Simulation summary

Task: estimate the optB86b-vdW result for In2S3 bilayer (α-In2Se3 type) with the upper layer fourfold side down on the lower layer fourfold side up, sliding from AcBbA BcCaB to AcBbA CaAbC (biaxially strained by -2%, stacking written from the bottom layer up, anion sites capitalized) (remark: not checked against measurements; a layer's own planes slip at some shifts, so it may keep its form only by symmetry).
Answer: lattice constant (fixed at the lone layer's with this strain) 3.805 Å, change in the electrostatic potential step (vacuum above minus below) -0.7 mV, switchable 2D polarization (half the magnitude of the change in the vertical dipole per area) 0.003 pC/m and peak interlayer shear stress 322 MPa